PdAl2 (#225) by TPSS => frequency of the lowest Γ-point optical mode (negative values denote imaginary frequencies) 240.7 1/cm
Ga4PAs3 (#8) by PBEsol => frequency of the lowest Γ-point optical mode (negative values denote imaginary frequencies) 54.84 1/cm
AlN by PBEsol => frequency of the lowest Γ-point optical mode (negative values denote imaginary frequencies) 235.5 1/cm, relative permittivity εr (electronic contribution, averaged over directions) 4.563; vs measured: electronic permittivity 4.6
ZrO2 (#137) by PBE => frequency of the lowest Γ-point optical mode (negative values denote imaginary frequencies) 73.16 1/cm, relative permittivity εr (electronic contribution, averaged over directions) 5.486, isotropically averaged refractive index n(λ → ∞) 2.342, extraordinary minus ordinary refractive index -0.158; vs measured: electronic permittivity 4.9 (tetragonal, average over directions); ZrO2 (baddeleyite, P21/c): size of the birefringence 0.07 (greatest minus least index); ZrO2 (tetragonal, P42/nmc): refractive index 2.05 (film, visible region, approximate)
SnGeSi4 (#156), +1.5% uniaxial strain along [1-100] by MACE-MPA-0 (machine-learned potential) => frequency of the lowest Γ-point optical mode (negative values denote imaginary frequencies) 68.51 1/cm
Cd3SnTe4 (#123) by PET-OMAD-S (machine-learned potential) => frequency of the lowest Γ-point optical mode (negative values denote imaginary frequencies) 18.76 1/cm
TaNb3As2P2 (#8) by PET-OMat-S (machine-learned potential) => frequency of the lowest Γ-point optical mode (negative values denote imaginary frequencies) 121.2 1/cm
Ni6SnGeSi (P-6) by MACE-MPA-0 (machine-learned potential) => frequency of the lowest Γ-point optical mode (negative values denote imaginary frequencies) 58.89 1/cm
InGa4As5 (#160) by GFN1-xTB (tight binding) => frequency of the lowest Γ-point optical mode (negative values denote imaginary frequencies) 22.37 1/cm
PtNiGe3 (P3m1) by PET-OMat-S (machine-learned potential) => frequency of the lowest Γ-point optical mode (negative values denote imaginary frequencies) 37.22 1/cm
BeGa2O4 (P21/m) by PBE => frequency of the lowest Γ-point optical mode (negative values denote imaginary frequencies) 76.02 1/cm
Al4AsPSb2 (#6) by PBE+D3 => frequency of the lowest Γ-point optical mode (negative values denote imaginary frequencies) 60.51 1/cm
SnGeO4 (Cmmm), +0.5% biaxial strain in the (001) plane by rigid-ion Morse (force field) => frequency of the lowest Γ-point optical mode (negative values denote imaginary frequencies) 167.5 1/cm
Zr10AlSi6Sn (P-31m) by SevenNet-l3i5 (machine-learned potential) => frequency of the lowest Γ-point optical mode (negative values denote imaginary frequencies) 85.92 1/cm
VMoN2 (#164), -1.5% biaxial strain in the (0001) plane by PBEsol => frequency of the lowest Γ-point optical mode (negative values denote imaginary frequencies) 238.3 1/cm
MoNiSi2 (#123) by MACE-MPA-0 (machine-learned potential) => frequency of the lowest Γ-point optical mode (negative values denote imaginary frequencies) 86.09 1/cm
K6TaNbSe8 (#146) by PET-MAD-S 1.6 (machine-learned potential) => frequency of the lowest Γ-point optical mode (negative values denote imaginary frequencies) 21.66 1/cm
alpha-quartz SiO2 (P3221), +3% uniaxial strain along [1-100] by PBEsol => frequency of the lowest Γ-point optical mode (negative values denote imaginary frequencies) 101.2 1/cm, relative permittivity εr (electronic contribution, averaged over directions) 2.450, isotropically averaged refractive index n(λ → ∞) 1.565; vs measured: unstrained SiO2 (quartz, P3121): refractive index 1.544 (optical frequencies); unstrained SiO2 (α-quartz, P3121): electronic permittivity 2.4
Sc5GaN6 (P2/m) by SevenNet-l3i5+D3(BJ) (machine-learned potential) => frequency of the lowest Γ-point optical mode (negative values denote imaginary frequencies) 85.10 1/cm
AsSbSTe2, ultrathin sheet by LDA => frequency of the lowest Γ-point optical mode (negative values denote imaginary frequencies) 56.61 1/cm
CSi3 (P-4m2) by PBEsol => frequency of the lowest Γ-point optical mode (negative values denote imaginary frequencies) 178.9 1/cm
BiSbTe3, sheet, +6% biaxial strain in its plane by LDA => frequency of the lowest Γ-point optical mode (negative values denote imaginary frequencies) 43.59 1/cm
tetragonal YOCl (#129), +1.5% biaxial strain in the (110) plane by PBE => frequency of the lowest Γ-point optical mode (negative values denote imaginary frequencies) 67.43 1/cm, relative permittivity εr (electronic contribution, averaged over directions) 4.209, isotropically averaged refractive index n(λ → ∞) 2.052
PdNiSi4 (#166) by PET-OMat-S (machine-learned potential) (remark: doubtful: it relaxed to a cell whose proportions differ from the given one's by over 8%) => frequency of the lowest Γ-point optical mode (negative values denote imaginary frequencies) 60.16 1/cm
CsAlH4 (#36) by PET-MAD-S 1.6 (machine-learned potential) => frequency of the lowest Γ-point optical mode (negative values denote imaginary frequencies) -344.1 1/cm
GeSSe, ultrathin sheet, -1.2% uniaxial strain in its plane, at right angles to a shortest lattice vector by CHGNet 0.3.0 (machine-learned potential) => frequency of the lowest Γ-point optical mode (negative values denote imaginary frequencies) 94.27 1/cm
STiO4 (#65) by PET-MAD-S 1.6 (machine-learned potential) => frequency of the lowest Γ-point optical mode (negative values denote imaginary frequencies) -598.8 1/cm
LaIr3Si2 (#191) by r2SCAN => frequency of the lowest Γ-point optical mode (negative values denote imaginary frequencies) 68.76 1/cm
GaAl5P3As3 (Cm) by GFN1-xTB (tight binding) => frequency of the lowest Γ-point optical mode (negative values denote imaginary frequencies) 49.85 1/cm
trigonal BaSi2 (#164), -4.5% biaxial strain in the (0001) plane, other dimensions held by r2SCAN => frequency of the lowest Γ-point optical mode (negative values denote imaginary frequencies) 150.3 1/cm
Ge3Si (#186), -2.4% biaxial strain in the (0001) plane by PBEsol => frequency of the lowest Γ-point optical mode (negative values denote imaginary frequencies) 49.07 1/cm
Hf2TiSiO8 (#119), +3.6% shear strain between [110] and [001] by PBEsol => frequency of the lowest Γ-point optical mode (negative values denote imaginary frequencies) 109.6 1/cm, relative permittivity εr (electronic contribution, averaged over directions) 4.511, isotropically averaged refractive index n(λ → ∞) 2.124